{"compound": "CdZn3In2Al2As4S4", "space_group": "P1", "method": "r²SCAN", "D_calc [g/cm³]": 4.58, "energy above the convex hull of competing phases [meV per atom]": 39, "cohesive energy per atom [eV per atom]": 3.24}
{"compound": "Zr3Ti2Si3 (0001)", "space_group": "No. 193", "method": "r²SCAN", "surface energy σ [J m⁻²]": 1.97}
{"compound": "As4O8", "space_group": "No. 15", "method": "derived from HSE06, and from the study of self-trapping (r2SCAN+rVV10, with the carrier's self-interaction removed), with any spin-orbit correction", "calculated bandgap with any SOC correction, minus the depth of the hole polaron level [eV]": 2.62}
{"compound": "Mg2In12Sn10PTe23", "space_group": "No. 44", "method": "r2SCAN+rVV10", "remark": "with spin-orbit coupling", "energy above the convex hull of competing phases [meV per atom]": 61}
{"compound": "YIrAl (101)", "space_group": "No. 62", "method": "RPBE", "remark": "on (101), next to Al, Ir and Y", "RPBE energy barrier for dissociative chemisorption of N2(g) [eV]": 1.05, "ΔE‡(N2* dissociation, RPBE) [eV]": 1.23, "DFT-RPBE transition state energy for dissociative chemisorption of N2 [eV]": 1.05, "RPBE energy of N2 fragments coadsorbed on neighboring sites [eV]": -0.07}
{"compound": "CuNiSc4S8 (100)", "space_group": "No. 216", "method": "r²SCAN", "surface energy σ [J m⁻²]": 0.60}
{"compound": "TlPbCl3", "space_group": "Pnma", "method": "r²SCAN", "formation energy per atom [eV per atom]": -1.31}
{"compound": "LaGaTe2", "space_group": "No. 166", "method": "HSE", "calculated smallest direct band-gap energy E_g,dir [eV]": 1.90, "calculated band gap with SOC [eV]": 0.81}